When trigonal Ga2Pd2YCa [P-3m1] is calculated with r²SCAN, the palladium electric field gradient (V_zz) is 9.85 ×10²¹ V/m², the EFG asymmetry parameter η at the Pd site is 0.00, the size of the Pd NMR quadrupolar coupling C_Q is 157 MHz, the highest zero-field quadrupole resonance frequency of the Pd nuclei is 47.1 MHz, the gallium electric field gradient (V_zz) is 14.3 ×10²¹ V/m² and the EFG asymmetry parameter η at the Ga site is 0.00.

When SrCuSb2 [P4/nmm] is calculated with r²SCAN+rVV10, the lightness (L*) is 73, the CIELAB a* is 10, the color parameter b* is 29 and the CIELAB chroma C* is 31.

We ran r²SCAN on orthorhombic Au2Ag3Sr8 [Cmmm] and found that its ρλ along the worst axis is 41.4 ×10⁻¹⁶ Ω m².

When Sr2Pd5Zn4 [Fmmm] is calculated with r²SCAN, the strontium electric field gradient (V_zz) is -3.51 ×10²¹ V/m², the EFG asymmetry parameter η at the Sr site is 0.52, the size of the Sr NMR quadrupolar coupling C_Q is 25.9 MHz, the highest zero-field quadrupole resonance frequency of the Sr nuclei is 4.21 MHz, the zinc electric field gradient (V_zz) is -7.44 ×10²¹ V/m² and the EFG asymmetry parameter η at the Zn site is 0.34.